(101)-oriented alpha-cristobalite SiO2 with 4.9 Q3 Si-OH surface sites per nm², band of the umbrella of CH3 bonded to N (4 modes per cell) at the reacting site after the step O-H* + SiMe2(NMe2)2 → O-SiMe(NMe2)2* + CH4, cell area 1.6 nm²
functional: r²SCAN+rVV10
remark: such values missed their lab check in r2SCAN+rVV10; the product may have lower forms
intensity-weighted mean harmonic frequency: 1454 cm⁻¹
harmonic vibrational frequency upon H-to-D isotopic substitution: 1087 cm⁻¹

otherwise adsorbate-free Si(001)(2×1), band of the bend of SiH bonded to three Si (2 modes per cell) at the reacting site before the step H* + Cl* → HCl(g) (at neighbouring atoms of two dimers in one row (Si-H and Ge-Cl)), cell area 2.4 nm²
functional: r²SCAN+rVV10
intensity-weighted mean harmonic frequency: 599 cm⁻¹
harmonic vibrational frequency upon H-to-D isotopic substitution: 444 cm⁻¹